DFT results

Formula & Theory & Remark & Result \\
\hline
P4mm BaTiO3(110) on R3c BiFeO3(11-20) & r²SCAN+rVV10 & - & W_sep 2.63 J m⁻²; minimum atom–atom distance between film and substrate 1.93 Å; interface dipole (ID) -0.84 eV \\
film of AlGa₃N₄ (010) [wurtzite (11-20)] on FeSe₂ (001) & r²SCAN+rVV10 & - & W_sep 0.87 J m⁻²; minimum atom–atom distance between film and substrate 1.92 Å; interface dipole (ID) -0.07 eV \\
Pm-3m ScAl3(100) on Pm-3m LaZn(110) & r²SCAN+rVV10 & - & W_sep 2.25 J m⁻²; minimum atom–atom distance between film and substrate 2.59 Å; contact potential difference V_CPD 1.22 eV \\
W₃Hf/amorphous SiO₂ interface & r²SCAN with HSE06 band edges & a learned potential made the glass; doubtful & p-type SBH 5.296 eV \\
PtGe₂/GaSb (110) stack & r²SCAN & - & interface energy per unit area 0.54 J m⁻² \\
film of TaB₂ (101̄2) on Fe₃Al₂Si₃ (001) & r²SCAN+rVV10 & this method failed a lab check: work of separation & W_sep 4.39 J m⁻² \\
TaC/3C-SiC (001) stack & r²SCAN & - & interface energy per unit area 2.34 J m⁻² \\
ML ZrSe₂/Pt (111) & r²SCAN+rVV10 with HSE06 band edges & the sheet didn't stay whole; this method failed a lab check: a barrier's change between two contacts, against spectra & n-type SBH 0.506 eV; p-type SBH 0.536 eV \\